According to LDA, Al2Y6O [Fm-3m] has a mean atomic volume of 23 Å³/atom. At the SOGGA11 level, Ga4P3Bi [I-42m] shows a mean atomic volume of 23 Å³/atom.